DFT results

Al₉As₂GeIn₂Sb₁₀ in Pm, no. 6, close pair by DFT (r2SCAN) (remark: doubtful: the cell, or its vacuum, may be too small for this result) -> defect–defect interaction energy (negative if attractive) -0.063 eV
CdCu₂S₂Se₂Si in Fmm2, no. 42, (1 1 0) face, 13.9 Å film by DFT (PBEsol) -> EA 5.0 eV
Sc-Rh-Au-Ag compound Sc₄RhAu₂Ag in R-3m, no. 166, (10-10) face, 4.1 Å film by DFT (r2SCAN) -> E_surf 1.4 J m⁻²
titanium tantalum carbide (Ti₃Ta₂C₄) in C2/m, no. 12, Mo-on-Ta substitution, 1 in 6 by PET-OMat-S (machine-learned potential) -> substitutional energy 0.7 eV
scandium manganese germanide (ScMnGe) in P4/nmm, no. 129, (0 0 1) face, 13.4 Å film by PBEsol+DMFT -> calculated electronic band gap 0.0 eV
NOZr₆ in R-3, no. 148, As-on-N substitution, 1 in 4 by mBEEF -> density of states within about 0.4 eV of the Fermi energy 0.628 states/eV per atom
Zr-Ti-Pd compound ZrTiPd in P4/mmm, no. 123, (1 1 0) face, 9.0 Å film by rev-vdW-DF2 (remark: doubtful: it includes the strain energy of another functional's geometry) -> E_surf 2.0 J m⁻²
silver(III) oxide in Fdd2, no. 43, (1 1 0) face, 16.2 Å film by DFT (PBEsol) -> valence band maximum below the vacuum level 6.2 eV
CaSc2Zr3N6 in P-1, neutral Zr vacancy (site 1 of 2), 36-atom cell by DFT (r2SCAN) -> average outward displacement of the defect's nearest neighbors 0.150 angstrom, maximum host-atom displacement 0.176 angstrom
Ta2N in P-31m, (10-11) surface, 6.7 Å film by r2SCAN+SOC -> density of states within about 0.2 eV of the Fermi energy 0.621 states/eV per atom
TlCu3S2 in C2/m by DFT (PBEsol) -> calculated electronic band gap 0.3 eV
SrMgHfZrSb4 in P-1 by DFT (r2SCAN) -> ρ_calc 6.399 g cm⁻³, average nearest-neighbor distance 2.967 angstrom, unit-cell parameter a 8.388 angstrom, lattice constant b 8.390 angstrom, lattice parameter c 8.824 angstrom, average distance from Mg to its 6 nearest neighbors 3.115 angstrom
SSeTe₂Zr₂ in Pm, no. 6, two-dimensional crystal, 1 layer by r2SCAN+rVV10+SOC -> work function φ 4.9 eV
barium zinc nickel oxide (Ba₃Zn₂NiO₆) in C2, no. 5 by r2SCAN+rVV10 -> mean atomic volume 17 Å^3/atom
Ta5Te2, Nb substituting for Ta (next to 13 Ta and 1 Te) in a sheet, 1 in 20 by DFT (r2SCAN) -> density of states within about 0.4 eV of the Fermi energy 0.639 states/eV per atom
Mn-Al compound MnAl₅ in P-62m, no. 189 by PET-OMat-S (machine-learned potential) (remark: without LO-TO splitting) -> highest Γ-point phonon frequency 414 1/cm